According to optB86b-vdW, a parallel GaS bilayer at 50% of the interlayer displacement from AbbA BccB to AbbA CaaC stacking (biaxial strain ε = -4%, site order: bottom to top, uppercase = anion) (remark: not checked against measurements) has an E_rel (reference: AbbA BccB stacking) of 10.83 meV per unit cell and an interlayer spacing d (between the facing atomic planes) of 3.266 angstrom.
According to HSE06-D3(BJ) on r2SCAN+rVV10 geometries, a bilayer of GaSe-type GaInS2 (S-Ga-In-S from the bottom) in AbbA CaaC stacking (stacking written from the bottom layer up, anion sites capitalized) (remark: not checked against measurements; sensitive to the layer spacing, which this method didn't relax) has an E_rel (reference: AbbA BccB stacking) of 4.14 meV per unit cell.